Calculated properties

[r²SCAN+rVV10] pristine Rh(111), band of the skeletal bend at CH bonded to two C and Rh (the 2nd highest in wavenumber of 3 such; 2 modes per cell) at the reacting site before the step C5H5* + H* → CpH (earlier: CpH dissociates at a bond to H), simulation cell of 1.0 nm² (remark: not checked against measurements): infrared band strength per cell for out-of-plane polarisation = 0.0 km/mol
[r²SCAN on r²SCAN+rVV10 geometries] bare Co(0001) surface, C atom (in C2H5Zn; bonded to 3 H and C) of the adsorbed product of the step ZnEt2 → ZnEt* + Et*, coverage 1.19 × 10¹⁴ cm⁻² (remark: the product may have lower forms): Bader atomic charge q(C) in the electronic ground state = 0.03 e
[r²SCAN] amorphous In-Ga mixed oxide with a molar In-to-Ga ratio of 1:2, O atom (bonded to 2 In and 1 Ga; 2.96 Å from the defect) at interstitial H (charge -1; as a hydroxyl; nearest metals Ga at 2.4 Å, Ga at 2.4 Å, Ga at 2.5 Å, Ga at 2.7 Å and In at 2.9 Å) (remark: such values missed their lab check; a learned potential made the glass; metals trap two of the electrons, and in HSE06 such forms are almost never as stable as charge +1; includes a lasting rearrangement of the glass): ¹⁷O quadrupole coupling C_Q (eQV_zz/h) = 5.63 MHz, quadrupolar asymmetry parameter η_Q = 0.32
[HSE] 2H-AlN, Ge incorporated on the Al sublattice paired with Ti incorporated on the Al sublattice, minimum-energy configuration at every charge state (remark: not checked against measurements): ΔE^f (q = -1, E_F = E_v, hydrostatic, ΔV/V_0 = -1.5%) = 225 meV, ΔE^f (q = -1, E_F = E_v, hydrostatic, ΔV/V_0 = +1.5%) = -224 meV, E_form(ε_biax = -2%) − E_form(ε_biax = 0), (001) plane, q = -1, E_F = E_V = 513 meV, E_form(ε_biax = +2%) − E_form(ε_biax = 0), (001) plane, q = -1, E_F = E_V = -549 meV, formation enthalpy change of the defect in charge state -1 with uniaxial loading along [100] to -1% strain, preferred orientation, Fermi energy at the valence-band edge = 92 meV, formation enthalpy change of the defect in charge state -1 with uniaxial loading along [100] to +1% strain, preferred orientation, Fermi energy at the valence-band edge = -106 meV
[HSE06-D3(BJ)//r²SCAN+rVV10] β-Si3N4(0001) surface with 6.0 NH2 groups and 6.0 NH groups per nm², etch step (*N)2(*NH)Hf(NH2) + HF(g) → (*N)2(*NH)HfF + NH3(g) (HF replacing NH2; Hf in place of the reacting Si atom; the site also has a dative bond to *NH), in-plane cell area of 1.50 nm² (remark: r2SCAN+rVV10 missed its lab check on barriers; a higher saddle may lie on the way; the saddle covers only a later part of the step; the saddle covers only part of the step; the saddle may be that of another motion): backward activation energy E_a,b (adsorbed products as reference) = 0.24 eV
[PBEsol ΔSCF on r²SCAN+rVV10 geometries] surface-fluorinated monoclinic HfO2(001) bearing 7.6 bridging fluorine atoms per square nanometer, F atom (bonded to C; F-C 1.31 Å; one of 2 alike) of intact adsorbed hexafluoroacetylacetone (enol), coverage 0.95 × 10¹⁴ cm⁻² (remark: its lab check passed, but had no case like this; one of several forms of this termination; the surface is metastable, as it has a lower form; at best metastable, as a reacted form is lower): F 1s BE (vs. E_vac of the adsorbate-free surface, one-point calibration to experiment) = 694.22 eV
[B3LYP-D4/C-PCM] first transition state in the aqueous cleavage of the Sn-O bond of Sn(OH)3-OZn(OH)(H2O)2 (a cluster model of an oxide of In, Ga, Zn or Sn, such as IGZO or ITO) by HF2⁻, 3 further explicit waters, etchant at 1 mol/L, a path on which the metal first binds the new group; at this point: Sn-F forms: absolute value of the imaginary frequency = 84 cm-1
[RPBE on r²SCAN geometries] Cl-terminated Si(100)-(2×1) (one Cl per dimer atom), one impact of a neutral 25 eV Xe atom, 0° incidence (along the normal), aimed 0.1 Å from the top Si atom, passing an Cl 1.9 Å above the top at 0.75 Å and an Si at the top at 0.10 Å, slab temperature 0 K, at the time the force on the projectile peaks (remark: not checked against measurements; one trajectory, not a mean): potential energy V (zero for the slab at rest with the projectile far away) = 6.67 eV
[HSE] bixbyite In2O3 (space group Ia-3), Zn on In's site next to a vacancy of In, on the In site with 6 O neighbours at a mean 2.18 Å and the In site with 6 O neighbours at a mean 2.19 Å, net spin 0 μB at charge -2 and 1 μB at charge -3, in a metastable form at charge -2 (remark: one charge is never the lowest (negative U); a lower electronic state was found; the pair isn't bound at some charges; one vibration describes it poorly; the host also self-traps holes; from an extrapolated curve; such barriers missed their lab check, and real ones can be far lower): hole capture barrier from Marcus theory (initial charge state -3) = 0.06 eV
[HSE06 on r²SCAN geometries] heavily arsenic-doped ZnO (P63mc, 6.25% of the zinc replaced, 2.6×10²¹ dopant atoms/cm³), neutral dopant array, unrelaxed cell (undoped r2SCAN lattice), site symmetry m, SOC off (remark: not checked against measurements; the mass is rough, as the band is strongly mixed): band velocity at E_F normalised to the undoped value after correction for band folding by the dopant array = 0.88
[G0W0@r²SCAN + r²SCAN+rVV10 relaxation energies] ordered GeSe0.75S0.25 (space group P-1, no. 2), Re incorporated on the Ge sublattice, ordered alloy, Wyckoff 2i, site coordination 1 S + 2 Se, d_avg = 2.53 Å (remark: spin-orbit coupling matters here, and is left out; less sure for a partly filled d or f shell; not converged with the cell's size; not checked against measurements): (0/-) thermodynamic transition level above the valence band edge = 0.61 eV
[r²SCAN on HSE06 geometries] monoclinic ZrO2 (space group P2_1/c, no. 14), F incorporated on the O sublattice paired with F incorporated on the O sublattice, charge +1, spin 1/2, on the O site with 3 Zr at a mean 2.09 Å and the O site with 3 Zr at a mean 2.09 Å, about C1 symmetry, nucleus: Zr with 7 O at 2.05 to 2.25 Å, 3.34 Å from the atom with the most spin (remark: not checked against measurements): quadrupole interaction constant eQV_zz/h for zirconium-91 = -29.2 MHz